{"compound": "MnSc₃N₄", "space_group": "Pm3̄m, cubic", "method": "r2SCAN", "total magnetic moment per atom [Bohr magnetons per atom]": 0.50}
{"compound": "Al₅WO₉", "space_group": "P3̄, trigonal", "method": "r2SCAN", "total magnetic moment per atom [Bohr magnetons per atom]": 0.00}
{"compound": "La₃Ta₂N₆", "space_group": "I4/mmm, tetragonal", "method": "r2SCAN", "total magnetic moment per atom [Bohr magnetons per atom]": 0.00}
{"compound": "Mn₄Fe₁₀AlB₄", "space_group": "P4̄m2, tetragonal", "method": "r2SCAN", "remark": "the magnetic order is undecided", "total magnetic moment per atom [Bohr magnetons per atom]": 1.59}
{"compound": "Zr₄Ta₅Os₂Al", "space_group": "Amm2, orthorhombic", "method": "r2SCAN", "total magnetic moment per atom [Bohr magnetons per atom]": 0.00}
{"compound": "Ni₅ZnSi₂", "space_group": "Cmmm, orthorhombic", "method": "r2SCAN", "total magnetic moment per atom [Bohr magnetons per atom]": 0.00}
{"compound": "YHf₂Zr₆Al₃", "space_group": "P4mm, tetragonal", "method": "r2SCAN", "total magnetic moment per atom [Bohr magnetons per atom]": 0.00}
{"compound": "BeIn6F8", "space_group": "F-43m", "method": "r2SCAN+rVV10", "total magnetic moment per atom [Bohr magnetons per atom]": 0.00}
{"compound": "KY₄CoNi₂C₉", "space_group": "Pmn2₁, orthorhombic", "method": "r2SCAN", "total magnetic moment per atom [Bohr magnetons per atom]": 0.00}
{"compound": "orthorhombic CrB", "method": "r2SCAN", "total magnetic moment per atom [Bohr magnetons per atom]": 0.00}
{"compound": "Ta₃Zn", "space_group": "Fm3̄m, cubic", "method": "r2SCAN", "total magnetic moment per atom [Bohr magnetons per atom]": 0.00}
{"compound": "V₄Ga₂C", "space_group": "Fd3̄m, cubic", "method": "r2SCAN", "total magnetic moment per atom [Bohr magnetons per atom]": 0.00}